Computed values

[r2SCAN meta-GGA] Zr₉O₂N₄ (No. 165): EFG tensor eigenvalue V_zz for O = -1.28 ×10²¹ V/m², O quadrupolar asymmetry parameter η_Q = 0.00, absolute value of the nuclear quadrupole coupling constant of oxygen = 0.793 MHz, highest-frequency O NQR line = 0.238 MHz
[r2SCAN meta-GGA] Li₂ZrSe₂S (No. 71): EFG tensor eigenvalue V_zz for Li = -0.058 ×10²¹ V/m², Li quadrupolar asymmetry parameter η_Q = 0.44, absolute value of the nuclear quadrupole coupling constant of lithium = 0.056 MHz, highest-frequency Li NQR line = 0.029 MHz, EFG tensor eigenvalue V_zz for Zr = 3.37 ×10²¹ V/m², Zr quadrupolar asymmetry parameter η_Q = 0.57
[r2SCAN meta-GGA] Ti₂Ga₃Al₄ (No. 12): EFG tensor eigenvalue V_zz for Ti = -2.17 ×10²¹ V/m², Ti quadrupolar asymmetry parameter η_Q = 0.62, absolute value of the nuclear quadrupole coupling constant of titanium = 12.9 MHz, highest-frequency Ti NQR line = 2.66 MHz
[r2SCAN meta-GGA] Pd5Sb (C2/m): EFG tensor eigenvalue V_zz for Sb = -4.04 ×10²¹ V/m², Sb quadrupolar asymmetry parameter η_Q = 0.26, absolute value of the nuclear quadrupole coupling constant of antimony = 53.1 MHz, highest-frequency Sb NQR line = 15.7 MHz